Computed values

- CaTl2I4 in No. 12: PBEsol me* 0.45 m_e